Simulation summary

Crystal & Case & Functional & Remark & Result \\
\hline
AlN(10-10), with one F on each top Al and one H on each top N, after adsorbing 4.3 HF per nm² & 0.93 nm² surface cell & r2SCAN+rVV10 & a rebuilt layer, which a real surface needn't reach; from a provisional projection & ICOHP before modification, averaged over the intact back bonds between Al and lifted surface N bound to 2 added H -5.49 eV; average ICOHP(N–Al) after modification over the back bonds that remain intact for a lifted surface N bound to 2 added H -4.21 eV \\
HCl-modified α-Al2O3(0001) (2.9 molecules/nm² adsorbed on the bare surface) & 1.37 nm² surface cell & r2SCAN+rVV10 & from a provisional projection & mean ICOHP in the starting surface of the oxygen–aluminum back bonds that remain intact, surface O subsequently bonded to 1 added H -5.83 eV; post-modification mean ICOHP of surviving back bonds to Al at surface O bonded to 1 added H -4.02 eV \\